Computed values

Compound  Symmetry  Method  Remark  Result
FePaSi  Cmcm  r2SCAN  -  Pa 6d PDOS per atom integrated over occupied states 3.3; centre of gravity of the occupied Pa 6d states with respect to the Fermi energy -3.13 eV; Pa 5f PDOS per atom integrated over occupied states 1.7; centre of gravity of the occupied Pa 5f states with respect to the Fermi energy -1.55 eV; Fe 3d PDOS per atom integrated over occupied states 6.9; centre of gravity of the occupied Fe 3d states with respect to the Fermi energy -2.15 eV
MnCo₅Se₈  F4̄3m  r2SCAN  -  calculated energy gap 0.35 eV
BiAgTe₂  Pnma  r2SCAN+rVV10  -  electric field gradient Vzz at Ag -6.74 ×10²¹ V/m²; Ag-site field-gradient asymmetry parameter 0.13; electric field gradient Vzz at Bi -10.2 ×10²¹ V/m²; Bi-site field-gradient asymmetry parameter 0.79; magnitude of CQ(Bi) 104 MHz; Bi NQR frequency ν_NQR (highest line) 16.5 MHz
IrMo₂V₅  I4/mmm  r2SCAN  -  ε″ (interband, 0.5 eV) 76; ε″ (interband, 0.75 eV) 62; ε″ (interband, 1 eV) 56; ε″ (interband, 1.25 eV) 44; ε″ (interband, 1.5 eV) 39; ε″ (interband, 2 eV) 31
ScEr₃K₄O₈  R3̄m  r2SCAN shifted to the HSE06 gap  4f levels left out  energy at which direct absorption first reaches 1 per micrometre 5.76 eV; calculated absorption onset energy minus bandgap 0.26 eV; energy at which direct absorption first reaches 10 per micrometre 5.99 eV; α at 589 nm (direct transitions only) 0.00 per μm; limiting efficiency of a 0.5-micrometre-thick solar cell based on the direct absorption spectrum 0.0 %
Ir₃TaMg₂  Cmmm  r2SCAN  -  volume-specific absorption cross-section σ_abs/V of a small sphere in H₂O (400–700 nm) 12 μm²/μm³; volume-specific absorption cross-section σ_abs/V of a small sphere in H₂O (700–1350 nm) 4.7 μm²/μm³
Rh₃NiV₂  Cmmm  r2SCAN  -  stiffness coefficient c44 136 GPa; stiffness coefficient c55 149 GPa; stiffness coefficient c66 180 GPa
Mg₂CuLaS₄  Cmcm  r2SCAN  -  minimum Cu–S interatomic distance 2.27 Å; minimum Mg–S interatomic distance 2.53 Å; minimum La–S interatomic distance 2.88 Å
WBr₃Cl  P1̄  r2SCAN+U+rVV10  -  ⟨V_Bader⟩(W) 14.3 Å3; ⟨V_Bader⟩(Br) 33.4 Å3; ⟨V_Bader⟩(Cl) 26.8 Å3
BaCu2Au9  I41/amd  r2SCAN  -  average interband dielectric loss factor ε″ over the 800–2500 nm band 53
Zn₃IrNi₂  P3̄m1  r2SCAN  -  density of states at the Fermi energy including spin-orbit interaction 0.22 per eV per atom; cohesive energy Ec including the spin-orbit interaction 3.56 eV atom⁻¹
Pd₄Ni₂As₃  Amm2  r2SCAN  -  Ni 3d PDOS per atom integrated over occupied states 8.9; centre of gravity of the occupied Ni 3d states with respect to the Fermi energy -2.26 eV; Pd 4d PDOS per atom integrated over occupied states 9.2; centre of gravity of the occupied Pd 4d states with respect to the Fermi energy -3.45 eV; As 4s PDOS per atom integrated over occupied states 1.6; centre of gravity of the occupied As 4s states with respect to the Fermi energy -12.38 eV